DFT results

At the HSE level, a Co dopant on a W site (Co(W)) in tungstenite (tungsten(IV) sulfide) (P63/mmc) shows a distance from the Co atom to its nearest neighbour, S (charge 0) of 2.40 Å, a displacement of the Co atom from the lattice site (charge 0) of 0.07 Å, a distance from the Co atom to its nearest neighbour, S (charge -1) of 2.40 Å, a displacement of the Co atom from the lattice site (charge -1) of 0.01 Å, a distance from the Co atom to its nearest neighbour, S (charge -2) of 2.38 Å and a displacement of the Co atom from the lattice site (charge -2) of 0.01 Å. According to r2SCAN+rVV10, a Co interstitial (Co(i)) in 2H-moly disulfide has a distance from the Co atom to its nearest neighbour, S (charge +1) of 2.12 Å and a distance from the Co atom to its nearest neighbour, S (charge 0) of 2.10 Å.